Computed values

According to binary-encounter-Bethe (BEB) theory on G0W0 levels//ωB97X-D3(BJ), gaseous Ta(NEt)F3 (name: (ethylimido)trifluorotantalum) (remark: not checked against measurements) has a total electron-impact ionization cross section at 12 eV of 0.369 Å², a total electron-impact ionization cross section at 15 eV of 1.21 Å², a total electron-impact ionization cross section at 20 eV of 4.12 Å², a total electron-impact ionization cross section at 30 eV of 8.91 Å², a total electron-impact ionization cross section at 50 eV of 13.4 Å² and a total electron-impact ionization cross section at 70 eV of 14.9 Å². According to CCSD(T)//ωB97X-D3(BJ), the gas-phase ion-pair formation e⁻ + SnMe3(O2CH) → SnMe2(O2CH)⁺ + CH3⁻ + e⁻ (remark: not checked against measurements) has a 0 K thermochemical threshold energy of 9.10 eV. At the r²SCAN ΔSCF level, Zr at the Al position next to Be at the Al position in wurtzite AlN (charge 0, atom: Be with 4 N at 1.78 to 1.92 Å, part of the defect) (remark: such values missed their lab check, which had only other elements; functionals differ on Be's initial-state shifts) shows an initial-state contribution to the Be 1s core-level shift relative to substitutional Be on the Al site in charge state -1 of 0.63 eV and a final-state relaxation contribution to the Be 1s BE shift (reference: Be on the Al sublattice at charge -1) of 0.00 eV. According to RPBE on rescaled r²SCAN geometries, a free-standing 0.5 nm thick (100) film of AuAl₂ (No. 225) (3 atomic layers, both faces Al-terminated, 300 K, current along [001]) (remark: not checked against measurements) has a ballistic conductance normalised to width of 6.60 G₀/nm, a conductance per unit cross-section in the ballistic limit of 1.01 ×10¹⁵ S/m², a ratio of ballistic conductance per cross-sectional area to that of the bulk of 1.39 and a conductivity relative to bulk at the same constant relaxation time of 1.19. At the harmonic transition-state theory on r²SCAN+rVV10//rev-vdW-DF2 level, the surface step NH₃* + Cl* → NH₂* + HCl* on an Rh(211) slab carrying 5.6 preadsorbed Cl atoms per nm² (1.07 nm² cell) (remark: the same calculation in rev-vdW-DF2 missed its lab check on clean surfaces' barriers; the layer rearranges into a higher form than its reference, and a lower one may exist; the slab's lower magnetic state isn't used) shows a log10 of the site-normalized forward rate constant in s⁻¹ at unit coverages, 200 °C of -4.7, a log10 of the site-normalized forward rate constant in s⁻¹ at unit coverages, 300 °C of -1.7, a log10 of the site-normalized forward rate constant in s⁻¹ at unit coverages, 400 °C of 0.4 and a log10 k_b (s⁻¹ per site, unit coverages) at 300 °C of 8.3. According to r²SCAN+rVV10, the etch step *Ta + *Br → TaBr(g) (the Ta is an adatom, and takes Br from the terrace) on Ta(110) with 0.8 Br per nm² on its terrace (1.23 nm² cell) (remark: the open-shell product is less sure) has a ZPVE correction to the reaction energy to the isolated products of -0.04 eV. At the DFT (r2SCAN) level, Pca2₁ Hf₀.₅Zr₀.₅O₂:N (3.12% anion-site substitution, 1.56% of O sites vacant for charge compensation) ((001) film at -2% biaxial strain, one quasi-random Hf16Zr16O61N2 cell, single domain, axis 1 the long one and 3 along the polarization as counted from fluorite) (remark: not checked against measurements) shows a stiffness coefficient C44 of 89 GPa, a stiffness coefficient C55 of 96 GPa and a stiffness coefficient C66 of 137 GPa. According to optB88-vdW on rev-vdW-DF2 geometries, an ordered monolayer of the carboxylic acid C7H6O2 (R-COOH → RCOO* + H*, R = phenyl, H* on a surface anion) on bare tetragonal SrTiO3(001), SrO-ended (4.95 molecules per nm², 3 per cell) (remark: this kind of calculation missed its lab check; such changes were mostly too negative) has a WF shift vs. uncoated substrate (flat-band vacuum-level step) of 1.65 eV. According to HSE06 ΔSCF on r²SCAN+rVV10 geometries, a C atom (bonded to 2 H, N and C; one of 8 alike) of intact adsorbed Hf(NEt2)4 on hydroxylated monoclinic HfO₂(-111) surface (2.3 terminal OH/nm², 2.3 bridging OH/nm²) (coverage 0.57 per nm²) (remark: its lab check passed, but had no case like this; at best metastable, as a reacted form is lower) has a C 1s BE (vs. E_vac of the adsorbate-free surface, one-point calibration to experiment) of 290.22 eV. At the DFT (r2SCAN) level, an O vacancy near the interface of SiO2 on relaxed Si0.75Ge0.25(001) (3.1 Å into the amorphous SiO2 from interface 1, at a site bonded to 2 Si) (remark: one site in one model; one charge is only metastable; the same calculation in HSE06 missed its lab check) shows a trap energy E_T − E_V for the +1/0 transition, with respect to the Si₀.₇₅Ge₀.₂₅ valence band of -2.61 eV. At the r²SCAN+rVV10 level, single Cs atom on free-standing ML 1H-MoSe₂ with a pair of nearest-neighbour vacant Se columns (remark: this method missed its lab check) shows a binding strength at the deepest site, measured from the isolated atom (positive if bound) of 3.31 eV, an energy at the penetration transition state, referenced to the free atom of -0.39 eV, a most favorable site energy measured from bulk cesium of -2.53 eV, a transition-state energy for passing through the sheet, relative to bulk Cs of 0.39 eV, an energy at the most stable site relative to an adatom on the pristine sheet of -1.48 eV and an E_TS for penetration vs. adatom on the pristine sheet of 1.44 eV. At the r²SCAN-D4/SMD//B3LYP-D4 level, the bond-cleaving attack of HF, accompanied by H₃PO₄, on the Si–N bond of the Si3N4 cluster model Si(NH₂)(OH)₂-NHSiH₃ in water (3 further explicit waters, etchant at 1 mol/L, its parts already together, associative path) (remark: this method missed its lab check; the change with temperature is unreliable; probably overstates the barrier, as another protonated group would leave first; ωB97M-V's Si-N barriers are far below those from measured etch rates) shows a base-10 logarithm of the per-bond Eyring rate in s⁻¹ at 80 °C and a pre-associated etchant concentration of 1 mol L⁻¹ of 5.0 and a base-10 logarithm of the per-bond Eyring rate in s⁻¹ at 160 °C and a pre-associated etchant concentration of 1 mol L⁻¹ of 6.7. At the DD-RSH-CAM level, Er at the B position in cubic BAs (No. 216) (remark: not converged with the cell's size; 4f levels left out) shows a (0/1+) donor level above the valence band of 0.64 eV and a (0/1+) donor level below the conduction band of 1.15 eV. At the ωB97M-V//ωB97X-D3(BJ) level, the gas-phase ligand exchange Sn(C2H5)Cl3 + Zn(C2H5)2 → Sn(C2H5)2Cl2 + Zn(C2H5)Cl (remark: not checked against measurements) shows a ΔH‡(298 K) relative to separated reactants on the singlet surface of 20.0 kJ/mol. At the DD-PBE0 level, O interstitial in amorphous In-Zn-O (In:Zn = 1:1) (at a site where it rests at charge 0 as a peroxide ion, with O bonded to Zn at 1.99 Å, In at 2.13 Å, Zn at 2.46 Å, and O bonded to Zn at 1.94 Å, In at 2.42 Å) (remark: a learned potential made the glass; not checked against measurements, and a related check on crystals missed; a single hole may be bound too weakly; one site in one model; a lower form of another sort isn't counted) shows a (1−/0) acceptor level below the conduction band of 0.73 eV and a (1−/0) acceptor level above the valence band of 1.82 eV. At the HSE06 at r²SCAN's lattice level, As on N's site next to B on Ga's site in wurtzite GaN (P63mc) (charge +1, Cs symmetry, local vibrational mode: the highest of 7) shows a harmonic frequency ω of 857 cm⁻¹. According to hybrid DFT (HSE06), Si at the Zr position next to Nb at the Zr position in baddeleyite (ZrO₂) (charge 0, spin 1/2, about C1 symmetry, nucleus: Nb with 7 O at 2.00 to 2.51 Å, part of the defect and with the most spin) (remark: transition-metal guests' couplings missed their lab check; much of the isotropic part may be the PAW potential's error; the PAW potential put a test molecule's isotropic part far off; the orbital term is left out, and may be large) has a principal component of A(⁹³Nb) with the smallest absolute value of -66.2 MHz, a ⁹³Nb HFC principal value (middle in magnitude) of -283 MHz, a ⁹³Nb principal hyperfine coupling constant of largest magnitude of -428 MHz and an A_iso,core(⁹³Nb) of -47.5 MHz. At the ωB97M-V/SMD//B3LYP-D4 with 12 explicit outer waters level, the aqueous equilibrium [Ge(OH)6]²⁻ + C3H6O3 ⇌ [Ge(C3H4O3)(OH)4]²⁻ + 2 H2O (ligand, in any protonation state: L-lactate) (remark: not checked against measurements, and ωB97M-V/SMD's mean absolute error on binding constants is 2.5 log units) shows a common logarithm of the reaction equilibrium constant at 25 °C of 12.0 and a Δ_rG⦵(25 °C) of -68.3 kJ/mol. According to r²SCAN+rVV10, the etch step (*Si)(*SiH)2Si• + F2(g) → (*Si)(*SiH)2SiF + F(g) (the dangling bond taking F from F2) on Si(110) surface with each topmost Si atom bonded to one H atom (1.25 nm² cell) (remark: other bonds change too) has a zero-point energy correction to the reaction energy from separated reactants to separated products of 0.01 eV. At the rev-vdW-DF2 level, an ordered monolayer of the thiol C18H38S (R-SH → RS* + ½ H2, R = octadecyl) on bare Al(111) (4.84 molecules per nm², 1 per cell) (remark: not checked against measurements; a thicker slab binds a little more weakly) shows an energy of reaction per attached molecule starting from the unfunctionalised substrate and the gas (negative if downhill) of -2.58 eV and an areal reaction energy ΔE/A (uncoated surface and gas as reference, ΔE < 0 favorable) of -12.5 eV/nm². At the DLPNO-CCSD(T)/CBS//B3LYP-D4 plus ωB97M-V/SMD solvation with no outer waters and a literature proton hydration energy level, the aqueous equilibrium [Pb(C4H4O6)(H2O)] ⇌ [Pb(C4H3O6)(H2O)]⁻ + H⁺ (ligand, in any protonation state: L-tartrate) (remark: the same calculation in ωB97M-V/SMD missed its lab check; the method's mean absolute error on like measurements is 4.4 log units) shows a −log K_a at 25 °C of 8.8. According to DFT (PBEsol), Co (No. 194) (under a constant hydrostatic pressure of 4 GPa, in tension along [0001], other stresses relaxed, stress and strain counted from the hydrostatic state) (remark: past the first instability in PBEsol) has a separation of the neighboring cobalt atoms pulled apart most under tensile loading to 27.5% strain of 2.863 Å, a separation of the neighboring cobalt atoms pulled apart most under tensile loading to 30% strain of 2.905 Å, a separation of the neighboring cobalt atoms pulled apart most under tensile loading to 32.5% strain of 2.948 Å and a separation of the neighboring cobalt atoms pulled apart most under tensile loading to 35% strain of 2.991 Å. According to PBEsol on HSE06 geometries, Be at the In position in bixbyite In₂O₃ (charge 0, spin 1/2, on the In site with 6 O at a mean 2.19 Å, about C1 symmetry, nucleus: In with 6 O at 2.18 to 2.20 Å, 3.7 Å from the atom with the most spin) (remark: a lower, rearranged state exists) has an indium-115 quadrupole coupling constant eQV_zz/h of 147 MHz and a ∫(ρ↑ − ρ↓) dV over the atom's Voronoi cell of -0.001 electrons. According to HSE06 on r²SCAN geometries, a Ga atom (bonded to 4 O; 3.99 Å from the defect) at an O vacancy (charge +2; the missing O was bonded to 2 In, 1 Ga and 1 Zn; nearest metals Ga at 2.0 Å, In at 2.1 Å, Zn at 2.2 Å, In at 2.2 Å and In at 3.4 Å) in amorphous In-Ga-Zn oxide (In:Ga:Zn = 3:2:1) (remark: such values missed their lab check; a learned potential made the glass) has a NQCC C_Q for Ga-71 of 10.5 MHz. According to LAK on r²SCAN geometries, an O atom (bonded to 2 Ga and 2 Zn; 2.93 Å from the defect) at an O vacancy holding two H (charge 0; as two H on metals; the missing O was bonded to 2 Ga and 1 Zn; nearest metals Zn at 1.7 Å, Ga at 2.3 Å, Ga at 2.3 Å, Zn at 3.4 Å and Ga at 3.4 Å) in a-Ga-Zn-O (cation ratio Ga:Zn = 1:2) (remark: such values missed their lab check; a learned potential made the glass) has a ¹⁷O NMR quadrupolar coupling parameter C_Q of -1.38 MHz. According to RPBE on r²SCAN geometries, Sn_Nb in a-NbN (mean over sites) (remark: not checked against measurements; a learned potential made the glass; sites were chosen for an easy hop of the host's atom) has an E_m into a neighbouring V_Nb of 0.74 eV. According to RPBE on r²SCAN geometries, Ta on Al's site in PtAl2 (Fm-3m) (remark: not checked against measurements) has a heat of solution of tantalum (references: bulk Ta and bulk Al) of 1.39 eV. According to DFT (r2SCAN), HfC (No. 225) (in tension along [110], other stresses relaxed) (remark: past the first instability in r2SCAN) has a deformation energy ΔE at 32.5% strain in tension of 1042.0 meV per atom and a deformation energy ΔE at 35% strain in tension of 1147.2 meV per atom. According to DD-r²SCAN, As on Si's site next to Hf on Si's site in α-quartz SiO2 (P3221) (in its lowest form at each charge) (remark: not checked against measurements) has a relaxation volume for q = +1, E_F at the VBM of 17.3 Å3, a V_rel (q = +1, E_F = CBM) of 37.9 Å3, a dE_f/dε_∥ ((001) biaxial strain, tension positive, charge state +1, E_F = E_VBM) of -63 meV/%, a minimum ∂E_form/∂ε over orientations, uniaxial tension along [100] with lateral relaxation, charge state +1, Fermi level at E_v of -67 meV/% and a max. dE_f/dε over orientations (uniaxial stress ∥ [100], tensile ε > 0, q = +1, E_F = E_VBM) of 45 meV/%. At the TASK level, near-interfacial O_i defect in an a-SiO₂/a-InGaZnO₄ stack (3.7 Å into the amorphous InGaZnO4 from interface 1, bonded to 1 O at charge +2, bonded to 2 Ga + 1 In at charge -2) (remark: one site in one model; includes a wider rearrangement of the stack; the defect moves or rebonds away from this site; its depth differs with its charge; the same calculation in HSE06 missed its lab check) shows an effective correlation energy U_eff at charge state 0 of 0.97 eV. According to HSE06 (partly with r²SCAN force constants) + T-matrix and Boltzmann transport, H on P's site in zinc-blende BP (F-43m) (charge -1, 1 unpaired electron, H relaxed off the site, no free-carrier scattering, 1e20 defects/cm³) (remark: the same calculation in r2SCAN missed its lab check on dopants that give free carriers; leaves out scattering by the defect's spin or reorientation; from a small supercell, whose images affect the defect strongly) has a decrease in the lattice contribution to the thermal conductivity at 300 K of 69 % and an increase in thermal resistivity at 300 K of 4.2 m K/kW. According to DFT (r2SCAN), O-vacancy defect near the interface of an amorphous Y₂O₃ film on amorphous SiO₂ (1.7 Å into the amorphous Y2O3 from interface 1, at a site bonded to 4 Y, Fermi level at the VBM of amorphous Y2O3, against O2 molecules) (remark: one site in one model; not converged with the cell's size; a lower structure may be missing; not checked against measurements) has a formation energy, charge state +2 of -0.21 eV.